transition-state theory on ωB97M-V//r2SCAN+rVV10 gives the reaction O-Hf(NEtMe)3* + MeNH2 → O-Hf(NHMe)(NEtMe)2* + HNEtMe (co-reactant's ligand exchange; following O-H* + Hf(NEtMe)4 → O-Hf(NEtMe)3* + HNEtMe; the grafted Hf is bonded to one O and one OH of the surface) on α-cristobalite SiO2(101) with 4.9 single Si-OH groups per nm² (1.63 nm² simulation cell) (remark: r2SCAN+rVV10 missed its lab check on barriers; a barrierless path may exist; a lower path may exist) a lg(k/s⁻¹), adsorbed state → TS, at 100 °C of -0.8, a lg(k/s⁻¹), adsorbed state → TS, at 200 °C of 2.1, a lg(k/s⁻¹), adsorbed state → TS, at 300 °C of 4.1 and a lg(k/s⁻¹), adsorbed state → TS, at 400 °C of 5.4.
HISS gives a Si dangling bond (backed by two Si and one Ge, a model of the Pb1 centre) near the interface of SiO2 on Si0.75Ge0.25(001) strained to Si (1.0 Å into the Si0.75Ge0.25 from interface 1, total charge 0, reaction: Si-H + H2O → Si-OH + H2) (remark: one path at one site in one model; not checked against measurements) an E(initial) w.r.t. isolated passivated site (q = 0) + gas-phase H2O of -0.08 eV and an energy of the transition state with respect to a lone neutral passivated site and a free H2O molecule of 2.27 eV.
ωB97M(2)//PBE0-D3(BJ) gives the gas-phase reaction HiPr-amd → CH3CH(CH3)NC(CH3)NC(CH3)CH3 + H2 (HiPr-amd: N,N'-diisopropylacetamidine) (remark: the same calculation in ωB97M-V missed its lab check on main-group barriers) a ΔH‡ at 298 K for one step of 228.5 kJ mol⁻¹.
RPBE//rev-vdW-DF2 gives the dissociation of adsorbed SiHCl3 into adsorbed SiCl3 and H on the Ni/Si-terminated NiSi(111) surface (remark: not checked against measurements) a reaction energy E_rxn, non-interacting separate adsorbates of -1.14 eV.